DFT results

At the DFT-PBE level, Ag3Cu3Sn2 (Pm) (-1% biaxial strain in the (100) plane) shows a longest center-to-vertex distance in the Sn coordination polyhedron of 3.140 Å and an ε⊥ (normal to the (100) plane) of 1.529 %.